r2SCAN+rVV10 predicts that the Pnma GeSe (100)/Pnma CuSbS2 (001) interface, lattice match 2 has an interfacial work of separation of 0.370 J/m2, a smallest cross-interface atomic separation of 2.42 Å and an interface dipole of -0.237 eV.
r2SCAN+rVV10 gives the P-4m2 Ga2AsP (112) [zincblende (110)]/P-43m Cu3TaS4 (110) interface an interfacial work of separation of 0.764 J/m2, a smallest cross-interface atomic separation of 2.21 Å and an interface dipole of -1.46 eV.
r2SCAN+rVV10 predicts that AgMg(110) on V-ended V2AlC(0001) (211 MAX structure) has an interfacial work of separation of 3.09 J/m2, a work of adhesion (limited to the metal's work of cohesion) of 2.18 J/m2, a contact angle θ of 0 degrees and a film–substrate separation of 2.37 Å.
r2SCAN+rVV10 gives Fm-3m PbS(111) on R-3m GeSb2Te4(0001) an interfacial work of separation of 0.325 J/m2, a smallest cross-interface atomic separation of 3.48 Å and an interface dipole of -0.216 eV.
r2SCAN+rVV10 predicts that the Fm-3m Ag (111)/Fm-3m Na2Te (111) interface (remark: this method failed a lab check: work of separation) has an interfacial work of separation of 0.531 J/m2.
r2SCAN+rVV10 gives the P213 CoSi (110)/Pm-3m Ni3Si (110) interface an interfacial work of separation of 4.58 J/m2, a smallest cross-interface atomic separation of 2.23 Å and a work function difference (CoSi minus Ni3Si) of 0.538 eV.
r2SCAN+rVV10 gives Os (0001)/Ta2C (01−12) an interfacial work of separation of 4.33 J/m2, a work of adhesion (limited to the metal's work of cohesion) of 4.33 J/m2, a contact angle θ of 79.1 degrees and a film–substrate separation of 2.02 Å.
r2SCAN+rVV10 gives Fm-3m ThN(100) on P-4m2 Ga2AsP(001) [zincblende (100)] (remark: this method failed a lab check: work of separation) an interfacial work of separation of 1.99 J/m2.
r2SCAN+rVV10 predicts that the Fm-3m MgO (100)/R-3m Bi2Te3 (0001) interface has an interfacial work of separation of 0.315 J/m2, a smallest cross-interface atomic separation of 3.36 Å and an interface dipole of -0.320 eV.
r2SCAN+rVV10 gives the Pm-3m ZrIr3 (111)/P63/mmc Tc (0001) interface an interfacial work of separation of 5.73 J/m2, a smallest cross-interface atomic separation of 2.62 Å and a work function difference (ZrIr3 minus Tc) of 0.0791 eV.
r2SCAN+rVV10 gives the P4/mmm Ba2Nb5O9 (001)/I4/mcm Zr2Ni (101) interface an interfacial work of separation of 2.54 J/m2, a smallest cross-interface atomic separation of 1.99 Å and a work function difference (Ba2Nb5O9 minus Zr2Ni) of -0.365 eV.
r2SCAN+rVV10 gives the P4/mcc TaTe4 (100)/P21/c ZrO2 (11-1) interface (remark: this method failed a lab check: work of separation) an interfacial work of separation of 0.423 J/m2.